First-principles data

Crystal, Symmetry, Method, Result
Mn7SiO12, I41/acd, r²SCAN0, C33 350 GPa; C44 87.1 GPa; C66 64.6 GPa
double perovskite lanthanum magnesium titanate, -, r²SCAN+D4, E_f -3.63 eV per atom